Calculated properties

| compound | symmetry | case | method | result |
|---|---|---|---|---|
| MgHfTi₂O₇ | #5 | - | DD-RSH-CAM | theoretical widest gap near the Fermi level 7.422 eV; theoretical gap between filled and empty levels 7.422 eV |
| Zr₄NbC₄(001) surface | #87 | 9.3 Å thick film | MGGAC | density of states within about 0.2 eV of the Fermi level 0.428 states/eV per atom |
| NaTl2AlF6 | Fm-3m | - | DFT-HSE06 | theoretical smallest direct gap 5.679 eV |
| TiMoReS6 | - | sheet | TASK | work function 5.48 eV |